## Na$_{6}$BiTeF in F$\bar{4}$3m
r²SCAN results
energy of formation: -1.17 eV/atom

## RbScO$_{2}$ in Pna2$_{1}$, temperature: 300
Boltzmann equation in PET-MAD, on a structure that the potential relaxed and DFT didn't results
mean lattice thermal conductivity at 300 K by the Boltzmann equation in a learned potential: 1.45 W/(m K)
lattice thermal conductivity in its best direction at 300 K by the Boltzmann equation in a learned potential: 1.62 W/(m K)
lattice thermal conductivity in its worst direction at 300 K by the Boltzmann equation in a learned potential: 1.32 W/(m K)
ratio of the best direction's lattice thermal conductivity to the worst's at 300 K by the Boltzmann equation in a learned potential: 1.22
mean lattice thermal conductivity with one isotope of each element at 300 K by the Boltzmann equation in a learned potential: 1.45 W/(m K)
mean width of the phonons, as a share of their frequency, at 300 K by the Boltzmann equation in a learned potential: 6.8 %

## ZnTiN$_{2}$ in I$\bar{4}$2d
r²SCAN results
energy of formation: -1.05 eV/atom

## NaSnP in P3m1
r²SCAN results
electronic permittivity: 9.02